First-principles data

r2SCAN+rVV10 run on SrPr2Pt3 (Cmcm) (remark: 4f moments left out) finished: net magnetization = 0.00 μB/atom
r²SCAN run on SrAuAl (P4/nmm, no. 129) finished: net magnetization = 0.00 μB/atom
r²SCAN run on CoBe₄ (P3̄m1, no. 164) (remark: the magnetic order is undecided) finished: net magnetization = 0.35 μB/atom
r²SCAN run on antimonyl bromide (Pcca, no. 54) finished: net magnetization = 0.00 μB/atom